First-principles data

We ran rev-vdW-DF2 on atomic O adsorbed on Mo(110) precovered with 1.7 (Cp) per nm² (1.75 nm² cell) and found that its shortest O–Mo bond length between adsorbate and surface is 2.04 Å.